DFT results

| compound | symmetry | case | method | result |
|---|---|---|---|---|
| MnFe₂Pt₂Co | P4/mmm | - | PET-OMat-S (machine-learned potential) | enthalpy of formation -0.19 eV atom⁻¹ |
| LaYP2 | R-3m | - | r2SCAN | average DOS within approximately ±0.2 eV of the Fermi level 0.055 states/eV per atom |
| Rh₂Pt₇ | Fmmm | on the lattice of Co2Pt7 | PET-OMat-S (machine-learned potential) | bulk modulus 286 GPa |
| Ti₅CoZn₄ | P4/mmm | - | HSE06 | calculated bandgap 0.00 eV |